Computed values

a-In-Ga-O (cation ratio In:Ga = 1:5), O atom (bonded to 3 Ga at 1.85 to 1.87 Å), defect-free quenched configuration #5 / r2SCAN meta-GGA (remark: such values missed their lab check; a learned potential made the glass) / quadrupole coupling C_Q of ¹⁷O: 5.98 MHz / field-gradient asymmetry η: 0.47
amorphous indium gallium zinc oxide with an atomic ratio of In:Ga:Zn = 2:3:1, Zn atom (bonded to 4 O at 1.88 to 2.11 Å), defect-free quenched configuration #7 / r2SCAN meta-GGA (remark: such values missed their lab check; a learned potential made the glass) / quadrupole coupling C_Q of ⁶⁷Zn: 24.3 MHz / field-gradient asymmetry η: 0.83